Simulation summary

According to HSE06, monoclinic Ga2In2S3Se3 in C2, no. 5 (remark: doubtful: it includes the strain energy of another functional's geometry) has a formation energy from the elements of -0.55 eV per atom.
According to LDA, monoclinic Co4Ru4Si3Ge in Pm, no. 6 has a mean density of states in a window of roughly ±0.4 eV centred on EF of 1.036 states/eV per atom, a degree of spin polarisation around EF of -5.53 % and a largest on-site spin moment of 0.345 Bohr magnetons.
According to HSE06+D3(BJ), Ta substituting for Hf in HfTiTe4 in P2/m (1 in 4) has a substitutional energy of 1.83 eV.
According to r2SCAN+D3(BJ)-ATM, neutral Va_Te (site 3 of 4) in trigonal ZrHf4Se6Te4 in P3m1, no. 156 (supercell size: 45 atoms, reference: pure elements) (remark: doubtful: it includes the strain energy of another functional's geometry) has an E_f of 2.64 eV.
At the DD-RSH-CAM level, In_Cd (site 2 of 2) in monoclinic Zn2CdS3 in Cm, no. 8 (1 out of 6) shows a calculated largest gap near EF of 2.175 eV and a largest on-site spin moment of 0.173 Bohr magnetons.
At the HSE06 level, Bi substituting for Se in MgCd2SSe2 in Cmc21 (1 in 12) shows an a-axis lattice constant of 12.76 angstrom, a b-axis length of 7.376 angstrom, a lattice parameter c of 6.956 angstrom, an avg. dopant–NN distance (4 neighbors) of 2.869 angstrom and a relative change in mean atomic volume of 1.819 %.
At the optPBE-vdW level, trigonal Cu2AgCo3 in P3m1, no. 156 shows a net magnetization of 0.79 μB per atom.
At the MVS level, the (110) face of tetragonal InRhHf4 in P4/mmm, no. 123 (9.1 Å thick film) shows a mean density of states in a window of roughly ±0.2 eV centred on EF of 0.597 states/eV per atom.
According to PBEsol, the (101) face of tetragonal ZnTiZr4 in P4/mmm, no. 123 (9.0 Å thick film) has an electron work function of 3.49 eV.
According to LDA, the (110) face of cubic GaZnMn2 in Fm-3m, no. 225 (8.3 Å thick film) has an electron work function of 4.67 eV.
According to LDA, the (101) face of tetragonal SnNa4Se4 in P-421c, no. 114 (10.8 Å thick film) has a surface formation energy of 0.37 J/m2.
At the LDA level, the (001) face of tetragonal PdTeI in P42/mmc, no. 131 (5.6 Å thick film) (remark: doubtful: it includes the strain energy of another functional's geometry) shows a surface formation energy of 0.39 J/m2.
According to PET-OMat-S (machine-learned potential), hexagonal Cr2W in P63/mmc, no. 194 has a shear modulus (VRH average) of 56.16 GPa, a Young's modulus E in the Hill approximation of 156.3 GPa, an elastic stiffness coefficient c11 of 334.2 GPa, an elastic stiffness coefficient c12 of 202.4 GPa, an elastic stiffness coefficient c13 of 186.7 GPa and an elastic stiffness coefficient c33 of 339.1 GPa.
At the PBEsol level, Hf2Mn3Fe in P63/mmc shows a polycrystalline shear wave velocity of 2.361 km s⁻¹ and a Debye temperature ΘD from the average sound velocity of 331.5 K.
At the r²SCAN level, Pb_Mg in ilmenite-type MgGeO3 (1 out of 8) shows an a-axis lattice constant of 5.011 angstrom, a lattice parameter c of 14.01 angstrom, an avg. dopant–NN distance (6 neighbors) of 2.395 angstrom and a relative change in mean atomic volume of 4.721 %.
At the r²SCAN level, As substituting for Se in Sb2S2Se in R3m (1 in 7) (remark: doubtful: it includes the strain energy of another functional's geometry) shows a substitutional energy of 0.88 eV.